First-principles data

Cu12AlSn3 (space group P-6m2) by GGA-PBEsol (remark: doubtful) → ΔH_mix relative to Cu3Sn (P63/mmc) and Cu3Al (P63/mmc) 13.04 meV atom⁻¹